DFT results

crystal, symmetry, system, method, remark, result
a-InGaZnO (In:Ga:Zn = 2:1:1), -, "O atom (bonded to 3 In; 3.86 Å from the defect) at interstitial H (charge -1; as a hydroxyl; nearest metals Zn at 2.4 Å, Zn at 2.5 Å, In at 2.6 Å, In at 2.8 Å and In at 3.0 Å)", r2SCAN, "not checked against measurements; a learned potential made the glass; metals trap two of the electrons, and in HSE06 such forms are almost never as stable as charge +1; without the cell's charged background, about 0.2 eV higher per unit of positive charge; with the core hole its sign may differ", "O 1s XPS binding energy shift (initial-state approximation) referenced to the mean of all O sites in the defect-free film -0.01 eV; O 1s binding energy shift in the initial-state approximation, relative to the same atom without the defect 0.08 eV"
TaSi2 (tantalum disilicide), "P6_222, hexagonal", interstitial Zn diffusion, r2SCAN, -, "net atomic charge of Zn from Bader analysis, lowest-energy state -1.10 e; μ(Zn) in the lowest-energy state 0.0 μ_B; ground-state relaxation volume 18.6 Å^3; shortest Zn–Si interatomic distance in the most stable configuration 2.18 Å; shortest Zn–Ta interatomic distance in the most stable configuration 2.67 Å"
AlN(0001) with 0.75 ML NH2 + 0.25 ML NH3 on the surface Al atoms, -, "tricarbonyl(2,3-dimethylbutadiene)ruthenium adsorbed, 1.00 nm² cell", transition-state theory on r2SCAN+rVV10, not checked against measurements; the polar slab has an unscreened field, "Arrhenius parameter Ea of molecular desorption at 250 °C 0.57 eV; log10 of the pre-exponential factor for molecular desorption in s⁻¹ at 250 °C 17.9; lg(k_des/s⁻¹), molecular desorption, T = 150 °C 11.2; lg(k_des/s⁻¹), molecular desorption, T = 250 °C 12.5"
"Al,Ti-codoped polar orthorhombic (Pca2_1) HfO2 with Al on 6.25% and Ti on 3.12% of the cation sites and compensating vacancies on 1.56% of the O sites", -, "stress-free, one quasi-random Hf29Al2TiO63 cell, lowest unconstrained path found for polarization reversal in 32 formula units", r2SCAN+rVV10, not checked against measurements; the saddle is unconfirmed, ferroelectric switching barrier 34.9 meV per formula unit
clean W(110), -, "reaction C5H13O2Si* + H2 → C5H14O2Si + H* at a full inhibitor layer of trimethoxy(propyl)silane (bound by Si(nPr)(OMe)3 → SiC5H13O2* + CH2O* + ½ H2; 2.0 per nm²), 1.48 nm² cell, gas at 10 Pa", transition-state theory on rev-vdW-DF2//r2SCAN+rVV10, r2SCAN+rVV10 missed its lab check on layers' densities and losses; a higher saddle may lie on the way; the loss may only thin the layer; the reference surface relaxed to a lower form, "log10 of the net turnover frequency in s⁻¹ at 150 °C, neglecting competing reactions -4.7; log10 of the net turnover frequency in s⁻¹ at 250 °C, neglecting competing reactions -0.9; log10 of the net turnover frequency in s⁻¹ at 350 °C, neglecting competing reactions 0.9; log10 of the net turnover frequency in s⁻¹ at 450 °C, neglecting competing reactions 1.7"
conversion of an adsorbed C6 ring into an adsorbed C6 chain on Ir(211), -, "chain-C6: a chain of bare carbon atoms, ring-C6: a ring of bare carbon atoms", rev-vdW-DF2, not checked against measurements, reaction energy with each species adsorbed separately -1.35 eV
clean Ru(0001), -, "reaction HfCp(NMe2)3 → C11H22HfN3* + H* (by C-H scission; HfCp(NMe2)3 = (cyclopentadienyl)tris(dimethylamido)hafnium) at a full inhibitor layer of 1,2,4-triazole (bound by triazole → C2H3N3*; 3.8 per nm²), 1.57 nm² cell", r2SCAN+rVV10, not checked against measurements, "saddle-point energy relative to the isolated reactants 0.12 eV; activation barrier from the adsorbed state 1.10 eV; ΔE‡ shift of the TS level by the inhibitor (inhibited − uninhibited, best site on each) 3.18 eV; reaction energy from the separated reactants to the adsorbed products -0.10 eV"
bare monoclinic HfO2(-111), -, "C atom (bonded to 3 H and In; C-In 2.18 Å) of intact adsorbed InMe3, coverage 0.76 per nm²", r2SCAN+rVV10, -, shortest C–H bond 1.09 Å; longest C–H bond 1.10 Å; vertical distance above the highest heavy atom of the adsorbate-free surface 1.8 Å
gaseous AlCl(OtBu)⁻, -, anion of: (tert-butoxo)chloroaluminium, ωB97M-V//ωB97X-D3(BJ), -, GS spin multiplicity 1
the reaction MoO(CH3)F3* → MoOF3* + CH3* on Mo(110), -, -, rev-vdW-DF2, this method missed its lab check, activation barrier relative to the adsorbed reactant 0.27 eV
an isolated pair of neutral Fe and Ga atoms, -, "lowest electronic state found, classical scattering by the repulsive part of the potential, by centre-of-mass energy", scalar-relativistic LDA, not checked against measurements, momentum-transfer cross section at 100 eV 3.48 Å²; momentum-transfer cross section at 300 eV 2.17 Å²; momentum-transfer cross section at 1000 eV 1.13 Å²; momentum-transfer cross section at 3000 eV 0.583 Å²
a-InGaZnO (In:Ga:Zn = 1:3:2), -, "In atom (bonded to 5 O; 2.71 Å from the defect) at an O vacancy holding one H (charge +1; as H on metal; the missing O was bonded to 1 In and 2 Ga; nearest metals Ga at 1.9 Å, Ga at 1.9 Å, In at 2.7 Å, Zn at 3.4 Å and In at 3.5 Å)", LAK on r2SCAN geometries, "such values missed their lab check, which had only other elements; a learned potential made the glass", ¹¹⁵In quadrupolar coupling constant C_Q 417 MHz
"Si(111), with one H on each top Si atom", -, "ordered monolayer of the alkene C14H25F3 (Si-H* + R-CH=CH2 → Si-CH2CH2R*, R = 12,12,12-trifluorododecyl), 3.91 molecules per nm², 2 per cell", r2SCAN+rVV10 on rev-vdW-DF2 geometries, not checked against measurements, monolayer formation energy per molecule from the uncoated substrate and the vapor (negative values favorable) -2.45 eV
an adatom of Li on free-standing monolayer 2H-WS2, -, -, dielectric-dependent range-separated hybrid r2SCAN, "a shallow level, mostly set by the cell's size; depends on the cell's size; such values missed their lab check", (+1/0) charge transition level above the VBM 2.14 eV; (+1/0) charge transition level below the CBM 0.78 eV; ε(+1/0) vs. vacuum -4.29 eV
gaseous GaH2(OH), -, name: dihydrido(hydroxo)gallium, ωB97X-D3(BJ), -, zero point energy (ZPE) 0.737 eV; lowest harmonic wavenumber ν̃_min 487 cm⁻¹; highest harmonic vibrational frequency 3910 cm⁻¹
the aqueous equilibrium [Hf(OH)4(H2O)2] + H4SiO4 ⇌ [Hf(H3SiO4)(OH)3(H2O)2] + H2O, -, "ligand, in any protonation state: silicate", r2SCAN-D4/SMD//B3LYP-D4 with 12 explicit outer waters, "not checked against measurements, and ωB97M-V/SMD's mean absolute error on binding constants is 1.8 log units", log K value for the reaction at 25 °C 3.4